Calculated properties

Ti3Ta2NbC6 in C2/m by PBE => separation of the closest pair of atoms 2.182 angstrom
ordered InP0.25As0.5Sb0.25 in Pmm2, neutral V_Sb, 32-atom cell, chemical potentials of the pure elements by PBEsol => defect formation enthalpy ΔHf 2.0 eV
ordered PdSn0.5Ge0.5 (100) surface in Pmn21, t_film = 3.6 Å by PBE (remark: doubtful: it includes the strain energy of another functional's geometry) => surface energy σ 0.9 J m-2
SnSiGe4C6 in Cm by r2SCAN => V/N 12 Å^3/atom